Q: What does PBEsol give for Li2BiNbO6 (No. 146) (on the lattice of Li2TaNbO6)?
A: The mean nearest-neighbour distance is 1.934 angstrom and the ⟨dNN⟩ (Bi site, 6-fold coordination) is 2.099 angstrom.

Q: What does PBE give for MnRu3 (No. 123) (on the lattice of MnNi3)?
A: The mean nearest-neighbour distance is 2.463 angstrom and the ⟨dNN⟩ (Ru site, 12-fold coordination) is 2.525 angstrom.

Task: estimate the PBEsol result for a sheet of VWSe4 (+4% biaxial strain in its plane).
Answer: mean nearest-neighbour distance 2.512 angstrom, thickness excluding van der Waals radii 3.177 angstrom, distance from selenium to the closest atom in its first coordination shell 2.495 angstrom and longest center-to-vertex distance in the Se coordination polyhedron 2.544 angstrom

Task: estimate the PBEsol result for BaSrZr2O6 (Imm2) (-3% biaxial strain in the (010) plane, other dimensions held).
Answer: mean nearest-neighbour distance 2.139 angstrom, distance from barium to the closest atom in its first coordination shell 2.570 angstrom and longest center-to-vertex distance in the Ba coordination polyhedron 3.128 angstrom

Q: What does r2SCAN give for a 2D sheet of TiSTe (+3% uniaxial strain along a shortest lattice vector)?
A: The mean nearest-neighbour distance is 2.528 angstrom, the thickness excluding van der Waals radii is 3.028 angstrom, the distance from sulfur to the closest atom in its first coordination shell is 2.398 angstrom, the longest center-to-vertex distance in the S coordination polyhedron is 2.421 angstrom and the in-plane transverse strain is -0.728 %.

Task: estimate the r2SCAN result for Ti2IrNiSi2 (No. 31) (+3% biaxial strain in the (100) plane, other dimensions held).
Answer: mean nearest-neighbour distance 2.479 angstrom, distance from iridium to the closest atom in its first coordination shell 2.380 angstrom and longest center-to-vertex distance in the Ir coordination polyhedron 2.446 angstrom

Task: estimate the PBE result for AlN (F-43m) (+1.5% uniaxial strain along [111], other dimensions held).
Answer: mean nearest-neighbour distance 1.913 angstrom, distance from aluminum to the closest atom in its first coordination shell 1.913 angstrom and longest center-to-vertex distance in the Al coordination polyhedron 1.926 angstrom

Q: What does PBE+D3(BJ) give for BiSb3SeTe5 (No. 8) (-4.5% biaxial strain in the (100) plane, other dimensions held)?
A: The mean nearest-neighbour distance is 2.955 angstrom, the distance from bismuth to the closest atom in its first coordination shell is 3.003 angstrom and the longest center-to-vertex distance in the Bi coordination polyhedron is 3.089 angstrom.

Task: estimate the PBEsol result for Sc2TiBiO6 (No. 146) (+2.4% biaxial strain in the (11-20) plane, other dimensions held).
Answer: mean nearest-neighbour distance 2.053 angstrom, distance from bismuth to the closest atom in its first coordination shell 2.293 angstrom and longest center-to-vertex distance in the Bi coordination polyhedron 2.329 angstrom

Q: What does PBE give for LiBiTi2O6 (No. 123) (on the lattice of LiBiSn2O6)?
A: The mean nearest-neighbour distance is 2.186 angstrom and the ⟨dNN⟩ (Ti site, 6-fold coordination) is 2.040 angstrom.

Task: estimate the PBE result for Zr3PtS8 (No. 166) (-3% biaxial strain in the (11-20) plane, other dimensions held).
Answer: mean nearest-neighbour distance 2.484 angstrom, distance from zirconium to the closest atom in its first coordination shell 2.537 angstrom and longest center-to-vertex distance in the Zr coordination polyhedron 2.572 angstrom

Q: What does PBEsol give for BaPbHfZrO6 (Pmmm) (+3% biaxial strain in the (001) plane, other dimensions held)?
A: The mean nearest-neighbour distance is 2.276 angstrom, the distance from lead to the closest atom in its first coordination shell is 2.935 angstrom and the longest center-to-vertex distance in the Pb coordination polyhedron is 3.023 angstrom.

Task: estimate the rev-vdW-DF2 result for Ge4SSe3 (No. 6) (+1% biaxial strain in the (001) plane, other dimensions held).
Answer: mean nearest-neighbour distance 2.540 angstrom, distance from germanium to the closest atom in its first coordination shell 2.431 angstrom and longest center-to-vertex distance in the Ge coordination polyhedron 2.611 angstrom

Task: estimate the PBEsol result for Pb2SnZrO6 (P4/mmm) (on the lattice of Pb2SnTiO6).
Answer: mean nearest-neighbour distance 2.155 angstrom and ⟨dNN⟩ (Zr site, 6-fold coordination) 2.009 angstrom

Task: estimate the LDA result for ZrHfSiGe (No. 25) (on the lattice of ZrVSiGe).
Answer: mean nearest-neighbour distance 2.557 angstrom and ⟨dNN⟩ (Hf site, 6-fold coordination) 2.625 angstrom

Task: estimate the PBE result for HfZr2Ti3N6 (No. 156) (+1% biaxial strain in the (11-20) plane, other dimensions held).
Answer: mean nearest-neighbour distance 2.202 angstrom, distance from hafnium to the closest atom in its first coordination shell 2.234 angstrom and longest center-to-vertex distance in the Hf coordination polyhedron 2.243 angstrom